AuAgP₂O₄ (#6)
functional: r²SCAN+rVV10
calculated electronic band gap: 0.36 eV

SnMn₄O₈ (#12), neutral Mn vacancy (4-fold site), cell size N_atoms = 26
functional: SCAN
remark: not the ground state
calculated maximum bandgap in the neighbourhood of the Fermi energy: 0.437 eV
calculated HOMO-LUMO gap: 0.099 eV

ThNI (#129)
functional: rev-vdW-DF2
calculated electronic band gap: 2.63 eV

Cs2ZrCl4Br2 (C2/m)
functional: TM
calculated direct band gap: 3.418 eV

Ni₂Pt₃Co (#12)
functional: PBEsol+SOC
calculated electronic band gap: 0.00 eV

Ca3RhCu (Pmmn), (001) surface, 19.4 Å film
functional: PBEsol
work function Φ: 3.34 eV

Ga3AlPSb3 (P3m1), (11-20) surface, 4.2 Å film
functional: PBEsol
EA: 3.83 eV

Lu₂GeSiO₇ (#8), Si-site Ga, 1 out of 4
functional: r²SCAN+rVV10
net magnetic moment of the simulation cell (spin only): 1 μB
maximum site-projected spin moment: 0.615 μB

In₂Pd₅Ge (#55)
functional: PBEsol
D(E) averaged from about 0.4 eV below to about 0.4 eV above E_F: 0.373 states/eV per atom

Co₃IrNb₂ (101̄0) surface (#194), 4.1 Å thick film
functional: LDA
D(E) averaged from about 0.2 eV below to about 0.2 eV above E_F: 1.535 states/eV per atom

Sn₂CaS₅ (#59), free-standing 2D crystal, 1L
functional: N12
valence band maximum below the vacuum level: 6.13 eV

LiKSeO₄ (#44)
functional: r²SCAN+D3(BJ)-ATM
remark: doubtful
reciprocal of the direction-averaged inverse hole effective mass: 2.282 m0

Fe3Ni2 (Pmna), (100) surface, 8.0 Å film
functional: HSE06
calculated electronic band gap: 0.00 eV

Ga₄InP₄As (#8)
functional: HSE06
a-axis length: 13.09 angstrom
b lattice parameter: 3.950 angstrom
cell length c: 9.700 angstrom
crystallographic density D_x: 4.500 g cm⁻³
average nearest-neighbour interatomic distance: 2.389 angstrom
lattice angle β of the conventional cell: 119.3 °

Co₈N (111) surface (#225), 16.4 Å thick film
functional: HISS
calculated electronic band gap: 0.00 eV

Nb5Ga3 (I4/mcm), (101) surface, 6.8 Å film
functional: r²SCAN
average nearest-neighbour interatomic distance: 2.665 angstrom
film thickness (nucleus to nucleus): 5.600 angstrom
shortest interatomic contact: 2.545 angstrom

Al₃TiSc₁₂ (#123), neutral native Al interstitial, relative to the pure elements, supercell of 32 atoms
functional: HSE06
remark: doubtful: it includes the strain energy of another functional's geometry
defect formation energy: 0.96 eV

Sn₂Pb₃Se₂Te₃ (100) surface (#12), 19.1 Å thick film
functional: HSE12
valence band maximum below the vacuum level: 4.54 eV

MgZrSb, (001) film, about 7 Å thick (on the ordered crystal's own axes), with Y for the outermost Mg
functional: r²SCAN
work function Φ: 2.46 eV

CoRu₃V₄ (110) surface (#123), 4.2 Å thick film
functional: PBEsol
D(E) averaged from about 0.2 eV below to about 0.2 eV above E_F: 1.379 states/eV per atom
maximum site-projected spin moment: 0.000 μB

CsRbCd2P2 (P-3m1)
functional: PBEsol
electron effective mass m*: 0.04 m0

Zn₂Hg₂CdSe₅ (100) surface (#44), 6.2 Å thick film
functional: vdW-DF2
EA: 4.26 eV

ordered Ge₀.₈₇₅Si₀.₁₂₅ (#6), neutral Si vacancy, cell size N_atoms = 32
functional: HSE06
calculated HOMO-LUMO gap: 0.000 eV

SnZr₄Se₅Te₅ (#156)
functional: r²SCAN+D3(BJ)-ATM
D(E) averaged from about 0.4 eV below to about 0.4 eV above E_F: 0.201 states/eV per atom